First-principles data

| formula | space group | case | functional | remark | result |
|---|---|---|---|---|---|
| hexagonal CSi | P63mc | wurtzite phase, under uniaxial tensile stress in the [2-1-10] direction | r2SCAN | - | strain energy at 1% tensile strain 1.6 meV per atom; strain energy at 2.5% tensile strain 9.8 meV per atom; strain energy at 5% tensile strain 37.5 meV per atom; strain energy at 7.5% tensile strain 80.4 meV per atom; strain energy at 10% tensile strain 136.3 meV per atom; strain energy at 12.5% tensile strain 202.9 meV per atom |
| hexagonal CdSe | P63mc | wurtzite, (0001)[1-100] shear, all other stress components relaxed | r2SCAN | - | strain energy at 1.4% shear strain 0.2 meV per atom; strain energy at 3.5% shear strain 1.4 meV per atom; strain energy at 7% shear strain 5.6 meV per atom; strain energy at 10.5% shear strain 12.5 meV per atom; strain energy at 14% shear strain 21.8 meV per atom; strain energy at 17.5% shear strain 33.2 meV per atom |
| rhombohedral GeTe | R3m | polar rhombohedral structure, in biaxial tension in (0001), equal strains in the plane, free along its normal | r2SCAN | past the first instability in r2SCAN | stored elastic energy when biaxially strained by 4% 24.2 meV per atom; stored elastic energy when biaxially strained by 6% 52.3 meV per atom; stored elastic energy when biaxially strained by 8% 89.2 meV per atom; stored elastic energy when biaxially strained by 10% 133.7 meV per atom; stored elastic energy when biaxially strained by 12% 184.5 meV per atom; stored elastic energy when biaxially strained by 14% 240.0 meV per atom |
| cubic Al2MgO4 | Fd-3m | spinel, (111)[1-10] shear, all other stress components relaxed | r2SCAN | past the first instability in r2SCAN | strain energy at 45.5% shear strain 311.4 meV per atom |
| PtAl2 | Fm-3m | fluorite-type structure, in compression along [100], other stresses relaxed | r2SCAN | past the first instability in r2SCAN | deformation energy (12% compressive strain) 114.2 meV per atom; deformation energy (14% compressive strain) 166.9 meV per atom; deformation energy (16% compressive strain) 233.8 meV per atom; deformation energy (18% compressive strain) 316.3 meV per atom; deformation energy (20% compressive strain) 417.6 meV per atom; deformation energy (22% compressive strain) 541.5 meV per atom |
| cubic BaF2 | Fm-3m | fluorite structure, (001)[100] shear, other stress components relaxed | r2SCAN | - | strain energy at 21% shear strain 72.2 meV per atom; strain energy at 24.5% shear strain 98.6 meV per atom; strain energy at 28% shear strain 129.1 meV per atom |
| tetragonal Al3Ti | I4/mmm | tI8 D0₂₂, shear loading on (010) toward [100], all other stresses relaxed | r2SCAN | - | strain energy at 1.4% shear strain 1.3 meV per atom; strain energy at 3.5% shear strain 8.3 meV per atom; strain energy at 7% shear strain 33.0 meV per atom; strain energy at 10.5% shear strain 72.6 meV per atom; strain energy at 14% shear strain 125.2 meV per atom; strain energy at 17.5% shear strain 188.0 meV per atom |
| Mo | Im-3m | periodically ordered alloy containing 1 Sc_Mo per 16 Mo lattice sites, Mo15Sc cell in Pm-3m, no net charge, uniaxial-stress tension in [100], other stress components zero | r2SCAN | - | strain energy at 1% tensile strain 1.8 meV per atom; strain energy at 2.5% tensile strain 11.0 meV per atom; strain energy at 5% tensile strain 41.5 meV per atom; strain energy at 7.5% tensile strain 87.0 meV per atom; strain energy at 10% tensile strain 143.9 meV per atom; strain energy at 12.5% tensile strain 208.5 meV per atom |